r2SCAN+rVV10 with HSE06 band edges predicts that lithium on the beryllium site in cubic cadmium beryllium selenide Cd<sub>3</sub>BeSe<sub>4</sub> (#215) (growth conditions most conducive to defect formation) (remark: further charges may be stable) has a formation energy with the Fermi level at midgap of 0.02 eV.
r2SCAN with HSE06 band edges gives carbon on the oxygen site in monoclinic Sc<sub>2</sub>(SeO<sub>3</sub>)<sub>2</sub>(SeO<sub>4</sub>) (#14) (4e site (0.27, 0.72, 0.88), in equilibrium with the decomposition products of the host) a formation energy with the Fermi level at midgap of 4.38 eV.
r2SCAN+rVV10 with HSE06 band edges gives Li on Cd's site in Cd4ZnSe5 (R3m) (site 3a at 0 0 0.2, in the growth that favours it most) (remark: further charges may be stable) a formation energy with the Fermi level at midgap of 0.27 eV.
r2SCAN+rVV10 with HSE06 band edges gives magnesium on the gallium site in chalcopyrite CuGaTe<sub>2</sub> (growth conditions most conducive to defect formation) a formation energy with the Fermi level at midgap of -0.04 eV.